First-principles data

Formula & Space group & Functional & Ordinary refractive index at 589 nm & Refractive index at 589 nm for light polarized along c \\
\hline
Ba5Y8Ni4O21 & I4/m & r²SCAN+U shifted to the HSE06 gap & 2.04 & 2.02 \\